Simulation summary

| formula | system | functional | remark | result |
|---|---|---|---|---|
| hydroxyl-covered wurtzite-type ZnO(0001) bearing 5.6 bridge-bonded OH groups per square nanometer | surface Zn atom (bonded to 3 O, and to N of the adsorbate; 1.1 Å below the adsorbate-free surface's top heavy atom) beside the adsorbed product of the step O-H* + Ga(NMe2)3 → O-Ga(NMe2)2* + HNMe2, adsorption density 0.92 nm⁻² | r2SCAN on r2SCAN+rVV10 geometries | the slab has an unscreened polarization field; the product may have lower forms; less sure, as electrons probably drifted into a level that the hole pulls down | final-state partial charge on Zn from Bader analysis, including the charge of the core hole 1.81 e |
| sphalerite SeZn | Ag_Zn, charge -1, atom: Zn with 4 Se at 2.40 to 2.47 Å, 4.0 Å from the defect | r2SCAN meta-GGA | - | Zn Bader charge q (ground state) 0.80 e; Zn Bader charge variation ΔQ with respect to the perfect lattice 0.00 e |
| Zn substituting for Ti in amorphous Ti₄₂Si₈N₅₀ | averaged over sites | r2SCAN meta-GGA | a learned potential made the glass | atoms-in-molecules (AIM) charge on Zn 0.98 e; Zn Bader volume 10.7 Å^3; atomic magnetic moment of Zn 0 Bohr magnetons; nearest-neighbour distance from Zn 1.98 Å |